Computed values

Crystal & Symmetry & Case & Theory & Remark & Result & expt. \\
\hline
tetragonal ordered W$_{0.75}$Mo$_{0.25}$O$_{3}$ & #123 & -0.5% equibiaxial strain in (001) & PBEsol & - & volume 14 Å³ per atom & - \\
TiNbO4 & Pmma & -1.5% uniaxial strain along [010] & MACE-MPA-0 (machine-learned potential) & - & volume 19 Å³ per atom & - \\
cubic manganese telluride & #225 & alternating spin-up and spin-down (111) planes & PW91 & - & net magnetic moment 0.0 μB per atom & - \\
cubic lead metasilicate & #221 & +0.8% equibiaxial strain in (111) & WC & - & mean electron effective mass 0.28 electron masses & - \\
rhombohedral magnesium carbonate & #167 & at the lattice parameters of MgSiO$_{3}$ & r2SCAN+rVV10 & - & calculated smallest direct gap 6.113 eV & - \\
hexagonal BaLu$_{2}$Ta & #187 & - & rSCAN & doubtful: it includes the strain energy of another functional's geometry & formation energy 0.5 eV per atom & - \\
zinc indium sulfide & - & sheet, biaxial strain ε$_{∥}$ = -2.4% & PBE & - & calculated band gap 0.0 eV & - \\
cubic perovskite rubidium lead bromide & - & at 2 gigapascals & PBE+D3(BJ) & - & volume 38 Å³ per atom & - \\
rhombohedral ordered AlAs$_{0.5}$Sb$_{0.5}$ & #160 & under uniaxial strain of +1% in the [11$\bar{2}$0] direction & PET-MAD-S 1.6 (machine-learned potential) & - & energy relative to the unstrained cell 0.609 meV/atom; uniaxial stress, positive in tension 0.776 GPa & - \\
Rb2FBr & P4/mbm & - & PBE+D3(BJ) & - & mean electron effective mass 0.42 electron masses & - \\
tetragonal N$_{2}$OZr$_{2}$ & #139 & - & PBE0 & - & calculated band gap 3.4 eV & - \\
rock-salt AgF & Fm-3m & +2.25% biaxial strain in the (001) plane & LAK & doubtful: the gap is so narrow that the bands may be crossed or inverted & calculated band gap 0.1 eV & unstrained AgF (rocksalt, Fm-3m): band gap = 2.8 eV (indirect) \\
tetragonal manganese tetraphosphide & #139 & optimized from an Immm cell & PBE & not the ground state & net magnetic moment 0.3 μB per atom & - \\
Sr2RhO2S2 & Imm2 & - & PBE & - & formation energy -1.5 eV per atom & - \\
SnSi7 & Amm2 & - & GFN1-xTB (tight binding) & without LO-TO splitting & highest zone-center phonon frequency 461 cm⁻¹ & - \\
orthorhombic AsO$_{4}$Ta & #65 & - & MACE-MPA-0 (machine-learned potential) & - & formation energy -2.1 eV per atom & - \\